Calculations on an In atom (bonded to 5 O at 2.05 to 2.20 Å) in amorphous-phase InGaZnO$_{4}$ (melt-quench model no. 3, without defects) with r2SCAN with semicore states (remark: such values missed their lab check, which had only other elements; a learned potential made the glass) yield a ¹¹⁵In quadrupolar coupling constant C_Q of 187 MHz.